Computed values

- ordered AlAs₀.₇₅Sb₀.₂₅ (P4̄m2): PBEsol lowest zone-centre optic mode frequency (negative when imaginary) 62.06 cm⁻¹
- Cd₄SnSe₂Te₃ (R3m): PET-OMAD-S (machine-learned potential) lowest zone-centre optic mode frequency (negative when imaginary) 31.57 cm⁻¹
- NbAu₅ (Cmmm): MACE-MPA-0 (machine-learned potential) (remark: doubtful: it relaxed to a cell whose proportions differ from the given one's by over 8%) lowest zone-centre optic mode frequency (negative when imaginary) 52.63 cm⁻¹
- ordered CdS₀.₅Te₀.₅ (R3̄m), at p = 2 GPa: LDA lowest zone-centre optic mode frequency (negative when imaginary) 76.44 cm⁻¹
- TaRu3Ge2 (P4/mmm): PBEsol lowest zone-centre optic mode frequency (negative when imaginary) 85.22 cm⁻¹
- kesterite-type Cu₂ZnGeS₄, (100)-plane biaxial strain: +1%: PBEsol lowest zone-centre optic mode frequency (negative when imaginary) 81.17 cm⁻¹
- LaCo₂In₂B (P4/mmm): HSE06 (remark: doubtful) lowest zone-centre optic mode frequency (negative when imaginary) 71.38 cm⁻¹
- CaHOF (R3m): HSE06 lowest zone-centre optic mode frequency (negative when imaginary) 235.0 cm⁻¹
- Ca2CdO3 (P-3m1), on the lattice of Ca2MgO3: LDA lowest zone-centre optic mode frequency (negative when imaginary) 138.5 cm⁻¹, average ε∞ 4.352, polarization-averaged long-wavelength refractive index 2.086, birefringence Δn (ne − no) -0.017
- MgLu₂O₄ (Cmce): PBEsol lowest zone-centre optic mode frequency (negative when imaginary) -159.8 cm⁻¹, average ε∞ 4.407, polarization-averaged long-wavelength refractive index 2.099
- La2AgAu (R3m): PBEsol lowest zone-centre optic mode frequency (negative when imaginary) 56.28 cm⁻¹
- Cd₂Sn₃O₈ (C2/m), at p = 4.5 GPa: r2SCAN lowest zone-centre optic mode frequency (negative when imaginary) 102.1 cm⁻¹, average ε∞ 3.946, polarization-averaged long-wavelength refractive index 1.987
- BaGa₂O₄ (I4₁/a): PBEsol lowest zone-centre optic mode frequency (negative when imaginary) -68.18 cm⁻¹, average ε∞ 4.509, polarization-averaged long-wavelength refractive index 2.123, birefringence Δn (ne − no) 0.112
- CsGaH4 (F-43m): PBEsol lowest zone-centre optic mode frequency (negative when imaginary) 76.88 cm⁻¹, average ε∞ 2.819, polarization-averaged long-wavelength refractive index 1.679, birefringence Δn (ne − no) 0.000
- Y6Pb3O2 (I4/mmm): LDA lowest zone-centre optic mode frequency (negative when imaginary) 44.33 cm⁻¹
- LaPdSb (F4̄3m): HSE06 lowest zone-centre optic mode frequency (negative when imaginary) 110.8 cm⁻¹
- MgIrZn (I4mm): PBEsol lowest zone-centre optic mode frequency (negative when imaginary) 164.3 cm⁻¹, basal-plane ρe-ph at 300 K 13.11 μΩ·cm, e-ph resistivity at 300 K (I ∥ c) 9.723 μΩ·cm, electron-phonon coupling strength λ 0.277, electron mean free path (EMFP) at 300 K 14.79 nm
- SrMgAu₂Si₂ (P3̄m1): SevenNet-0 (machine-learned potential) lowest zone-centre optic mode frequency (negative when imaginary) 34.05 cm⁻¹
- C₂F₆S (P2₁/m), at p = 4 GPa: PET-MAD-S 1.6+D3(BJ) (machine-learned potential) lowest zone-centre optic mode frequency (negative when imaginary) -44.76 cm⁻¹
- C₃GeSi₆ (R3m): GFN1-xTB (tight binding) lowest zone-centre optic mode frequency (negative when imaginary) 74.84 cm⁻¹
- ordered Sr₀.₅Ca₀.₅Sb₂ (P1̄), (001)-plane biaxial strain: +1%: PBEsol lowest zone-centre optic mode frequency (negative when imaginary) 37.94 cm⁻¹
- YZnPO (R3̄m): HISS lowest zone-centre optic mode frequency (negative when imaginary) 93.39 cm⁻¹
- RbK₂ScCl₆ (R3̄), +1.5% strain applied along the [112̄0] axis: r²SCAN+D3(BJ) lowest zone-centre optic mode frequency (negative when imaginary) 59.75 cm⁻¹, average ε∞ 2.483, polarization-averaged long-wavelength refractive index 1.576
- SrPb₂O₂Cl₂ (C2/m): r²SCAN+rVV10 lowest zone-centre optic mode frequency (negative when imaginary) 52.63 cm⁻¹